First-principles data

InAlN2 (space group P-4m2); GW (G0W0 from PBE); calculated direct band gap: 2.068 eV; vs observed: Al0.5In0.5N (alloy, wurtzite, P63mc): optical gap 2.56 eV (film, sputtered on sapphire, degenerate n-type 10^20-10^21 cm-3, Burstein-Moss shifted)
Ge2Ga2O5 (space group P-3m1), at 1 GPa; GW (G0W0 from PBE); calculated direct band gap: 1.399 eV
PbGe7 (space group Pmm2); r2SCAN; V/N: 25 Å^3/atom
M'-type dysprosium tantalate; SCAN (remark: not the ground state); max. atomic spin moment ms: 4.911 μ_B
ScGa3O6 (space group Cm), +1% biaxial strain in the (001) plane; PBEsol; strain energy Es: 1.934 meV/atom; half-trace of the in-plane stress tensor (compression negative): 3.077 GPa
Co2Cu3Al2 (space group R3m), -1% biaxial strain in the (0001) plane; EAM (force field); strain energy Es: 1.355 meV/atom; half-trace of the in-plane stress tensor (compression negative): -1.700 GPa
HfWTi2C4 (space group C2/m); r2SCAN; mean density of states in a window of roughly ±0.2 eV centred on EF: 0.284 states/eV per atom
Mo2SeS3, atomically thin sheet, -1.6% biaxial strain in its plane; Stillinger-Weber (force field); lowest zone-center optical phonon frequency (negative if imaginary): 136.3 cm-1
CsLiTaNbO6 (space group R3m); PBEsol (remark: without LO-TO splitting); top zone-centre optical mode: 866 cm-1
InAl2Sb3 (space group P1), +4.5% uniaxial strain along [001]; r2SCAN; cell parameter a: 4.404 angstrom; b: 8.060 angstrom; lattice parameter c: 11.80 angstrom; mass density: 4.623 g/cm^3; average nearest-neighbour interatomic distance: 2.712 angstrom; minimum first-shell distance around Sb: 2.649 angstrom
HfSe2 (hafnium diselenide) (space group Pa-3); optB88-vdW; relative energy (octahedral 1T polymorph taken as zero): 290.2 meV/atom
WSSe, atomically thin sheet, +4% uniaxial strain along a shortest lattice vector, other dimensions held; PBEsol; strain energy Es: 18.07 meV/atom; uniaxial stress (tension positive): 4.846 N/m
Ge2N2O (space group C2/m); r2SCAN (remark: doubtful: it includes the strain energy of another functional's geometry); energy difference ΔE with respect to the Cmc21 phase: 85.49 meV/atom
Cs4Mn3NiF12 (space group R-3m); PBE+U; formation energy: -2.9 eV/atom
CSi2 (space group C2/m), -0.8% biaxial strain in the (100) plane; CHGNet 0.3.0 (machine-learned potential); V/N: 13 Å^3/atom
elpasolite (dipotassium sodium hexafluoroaluminate), +2% biaxial strain in the (111) plane; PBEsol; static εr: 8